Q: What does transition-state theory on ωB97M-V//r2SCAN+rVV10 give for the reaction O-H* + HfCp(NMe2)3 → O-Hf(C5H5)(NMe2)2* + HNMe2 (HfCp(NMe2)3 = (cyclopentadienyl)tris(dimethylamido)hafnium) at a full inhibitor layer of 1,2,4-triazole (bound by triazole + OH* → C2H2N3* + H2O; 3.4 per nm²) on amorphous SiO2 surface with an OH density of 4.1 nm⁻² (1.45 nm² cell, gas at 10 Pa) (remark: not checked against measurements; a spectator ligand has slipped on or left its metal; from a constrained structure, not a true saddle; one patch of a glass that a learned potential made; the slab has a lower form; with estimated vibrations)?
A: The log10(r_net / s⁻¹) per site at 150 °C, competing reactions neglected is -15.7, the log10(r_net / s⁻¹) per site at 250 °C, competing reactions neglected is -13.6 and the log10(r_net / s⁻¹) per site at 350 °C, competing reactions neglected is -12.2.

Task: estimate the transition-state theory on HSE06-D3(BJ)//r2SCAN+rVV10 result for the reaction N-H* + Ru(EtCp)2 → N-Ru(EtCp)* + EtCpH (Ru(EtCp)2 = bis(ethylcyclopentadienyl)ruthenium) at a full inhibitor layer of methanesulfonic acid (bound by MeSO3H + NH2* → CH3SO3* + NH3; 3.4 per nm²), less one molecule per cell, on NH2/NH-terminated amorphous Si3N4 (4.3 NH2/nm², 4.3 NH/nm²) (1.16 nm² cell, gas at 10 Pa) (remark: not checked against measurements; a spectator ligand has slipped on or left its metal; an unconfirmed saddle; its edge-sharing tetrahedra may be unusually reactive; one patch of a glass that a learned potential made; the separated products may be too high; the slab has a lower form; with estimated vibrations).
Answer: log10(r_net / s⁻¹) per site at 150 °C, competing reactions neglected -32.7, log10(r_net / s⁻¹) per site at 250 °C, competing reactions neglected -26.7 and log10(r_net / s⁻¹) per site at 350 °C, competing reactions neglected -22.6